Calculated properties

Mg1 Y1 Zr2 (P4mm)
functional: r2SCAN meta-GGA
magnetization: 0.048 T
electron spin polarisation at ε_F: -7 %

Ag1 Sn3 Sr4 (Pmm2)
functional: r2SCAN meta-GGA
magnetization: 0.030 T
electron spin polarisation at ε_F: -8 %

Au1 Co1 Pd2 (R-3m)
functional: r2SCAN meta-GGA
magnetization: 0.51 T
electron spin polarisation at ε_F: -67 %

Ce3 Li3 S8 Ti1 (R-3m)
functional: r2SCAN meta-GGA
magnetization: 0.10 T
electron spin polarisation at ε_F: 98 %